Simulation summary

Task: estimate the HSE06 hybrid DFT result for triclinic Al$_{2}$Si$_{4}$O$_{12}$ in No. 2.
Answer: calculated lowest direct bandgap 5.73 eV

Task: estimate the HSE06 hybrid DFT result for LiSbO3 in R-3.
Answer: calculated lowest direct bandgap 4.74 eV and calculated band gap including spin-orbit coupling 4.58 eV

Q: What does r2SCAN meta-GGA give for tetragonal HfLi$_{2}$Cs$_{2}$S$_{4}$ in No. 132?
A: The calculated lowest direct bandgap is 3.82 eV.

Task: estimate the HSE06 hybrid DFT result for orthorhombic Cu$_{2}$AgAsS$_{4}$ in No. 31.
Answer: calculated lowest direct bandgap 1.55 eV, calculated band gap including spin-orbit coupling 1.54 eV, ρ$_{calc}$ 4.59 g/cm3 and formation energy with respect to competing phases -1 meV per atom

Task: estimate the PBE0 result for monoclinic MgBe$_{2}$P$_{2}$O$_{8}$ in No. 15.
Answer: calculated lowest direct bandgap 8.56 eV and ρ$_{calc}$ 2.68 g/cm3

Q: What does r2SCAN+U+rVV10 give for NiV2F12 in R-3?
A: The calculated lowest direct bandgap is 2.50 eV.

Task: estimate the HSE06 hybrid DFT result for α-LiGaO2 in R-3m.
Answer: calculated lowest direct bandgap 6.12 eV
Experimentally, LiGaO2 (orthorhombic, Pna21) has a band gap of 5.6 eV.

Task: estimate the HSE06 hybrid DFT result for tetragonal SrCaO$_{3}$ in No. 129.
Answer: calculated lowest direct bandgap 4.51 eV and calculated band gap including spin-orbit coupling 4.49 eV